| Formula | Symmetry | System | Method | Result |
|---|---|---|---|---|
| YLa2Al | I-4m2 | - | DFT-HSE06 | lowest ω_opt(Γ) (< 0 if imaginary) -64.32 cm-1 |
| Nb3Ta2Ti | P4/mmm | ε_[110] = -1.5%, uniaxial | DFT-HSE06 | cell volume per atom 18 Å3/atom |
| CaO2 | C2/c | - | DFT-HSE06 | computed smallest direct gap 5.511 eV |
| MoHfP | P-62m | constrained to the HfTiP lattice | DFT-r2SCAN | phonon resistivity ρph perpendicular to c at T = 300 K 66.82 μΩ-cm; 300 K lattice-scattering resistivity along c 54.67 μΩ-cm; electron-phonon interaction constant lambda 0.281; 300 K electron mean free path 5.433 nm |